| Formula | Space group | System | Method | Surface energy [J/m2] |
|---|---|---|---|---|
| MgHf5N6 | C2/m | (131) surface, ending in MgHf5N6 over MgHf5N6 | r2SCAN | 1.65 |
| KNiGa₂(PO₄)₃·2H₂O | #15 | (001) face, O-terminated, with half a plane of H and OH beneath | r2SCAN+U | 0.94 |
| Ge1 Hf1 Ni1(100) surface | Pnma | outermost layer Hf, subsurface Ni | r2SCAN | 2.43 |
| Al1 H6 K2 Li1(01$\bar{1}$2) surface | R$\bar{3}$m | outermost layer K, subsurface H | r2SCAN | 0.35 |
| Hg1 Mg1 S1 Se1(11$\bar{2}$0) surface | R3m | outermost layer Hg1 Mg1 S1 Se1, subsurface Hg1 Mg1 S1 Se1 | r2SCAN+rVV10 | 0.46 |
| F6 Na1 Sb1(111) surface | Fm$\bar{3}$m | outermost layer a half layer of Na, subsurface 3 F | r2SCAN | 0.26 |
| Ga2 Zr3(100) surface | P4/mbm | outermost layer a half layer of Zr, subsurface Ga | r2SCAN | 1.90 |
| La2 Mn1 O6 V1(10$\bar{1}$) surface | P2$_{1}$/c | outermost layer O, subsurface O and O | r2SCAN+U | 1.16 |
| GaAlO2 | R-3m | (0001) surface, ending in half a plane of Ga over O | r2SCAN | 0.83 |
| Ce1 Ga2(10$\bar{1}$0) surface | P6/mmm | outermost layer Ga, subsurface Ce | r2SCAN | 1.53 |
| O3 Sn1 Ti1(100) surface | P2$_{1}$/m | outermost layer Sn, subsurface O | r2SCAN+rVV10 | 0.35 |
| Co6Al5Si | Cmmm | (001) surface, ending in half a plane of Al over 3 Co | r2SCAN | 2.99 |
| SmRu2 | P63/mmc | (10-11) surface, ending in half a plane of Ru over SmRu | r2SCAN | 1.87 |
| Se1 V1(10$\bar{1}$2) surface | P6$_{3}$/mmc | outermost layer Se, subsurface 2 V | r2SCAN | 1.00 |
| Ag4 Mg3(101) surface | I4/mmm | outermost layer a half layer of Mg, subsurface Mg and Ag | r2SCAN | 1.12 |
| geversite (PtSb$_{2}$) | - | (111) surface, outermost layer 3 Sb, subsurface Sb | r2SCAN | 1.11 |
| angelellite (Fe$_{4}$O$_{3}$(AsO$_{4}$)$_{2}$) | P$\bar{1}$ | (10$\bar{2}$) surface, outermost layer O, subsurface O and O | r2SCAN+U | 0.71 |
| Al6 Fe5 Mn1(132) surface | Cmmm | outermost layer Al6 Fe5 Mn1, subsurface Al6 Fe5 Mn1 | r2SCAN | 1.67 |
| Bi2 Ca1 Mn2(100) surface | P2$_{1}$/m | outermost layer Ca, subsurface 2 Bi | r2SCAN | 0.70 |
| Au1 Cu1 S3 Se1(10$\bar{2}$) surface | P2$_{1}$/m | outermost layer a half layer of Se$_{2}$S$_{4}$, subsurface S | r2SCAN | 0.25 |
| Be1 Hg1 Te2(101) surface | I$\bar{4}$2d | outermost layer a half layer of Te, subsurface Hg | r2SCAN+rVV10 | 0.56 |
| Ag1 Pd1 Sc2(102) surface | P4/mmm | outermost layer Ag1 Pd1 Sc2, subsurface Ag1 Pd1 Sc2 | r2SCAN | 1.22 |
| Ni1 Pd2(001) surface | I4/mmm | outermost layer Pd, subsurface Ni | r2SCAN | 1.64 |
| Pb1 Se2(110) surface | C2/m | outermost layer Se, subsurface Pb | r2SCAN+rVV10 | 0.47 |